DFT results

Ge substituting for Sn in IrSn2 (space group Fm-3m) (6.25% Ge) was studied in PBEsol, where its density of states within about 0.4 eV of the Fermi level equals 0.451 states/eV per atom.

Within HSE06, ordered Ga0.6Al0.4P(010) surface (space group Imm2, orthorhombic) (9.6 Å thick film) is found to have an electron affinity of 4.38 eV.

Within HISS, bismuth substituting for germanium (Bi(Ge)) in Cu2GeS3 (space group Imm2, orthorhombic) (on 1 of 5 sublattice sites) is found to have a density of states within about 0.4 eV of the Fermi level of 0.227 states/eV per atom.

Within HISS, Ta5Mo3(010) surface (space group C2/m, monoclinic) (8.0 Å thick film) (remark: doubtful: it includes the strain energy of another functional's geometry) is found to have a surface energy of 3.46 J/m2.

Within v2-sregTM, Te substituting for P in Sr2Pd4PSb3 (space group P-4m2) (1 in 4) is found to have a density of states within about 0.4 eV of the Fermi level of 0.476 states/eV per atom.

Arsenic substituting for silicon (As(Si)) in Zr3SiC (space group Cmcm, orthorhombic) (25% As doping) was studied in PBEsol, where its density of states within about 0.4 eV of the Fermi level equals 0.592 states/eV per atom.

Within HSE06, Er4Co4BC3 (space group Fmmm, orthorhombic) is found to have a density of states within about 0.4 eV of the Fermi level of 0.224 states/eV per atom, a spin polarisation near the Fermi level of 24.77 % and a largest spin moment on one atom of 2.963 μB.

Pd5CuGa6 (space group C2/m) was studied in r2SCAN+SOC, where its density of states within about 0.4 eV of the Fermi level equals 0.288 states/eV per atom.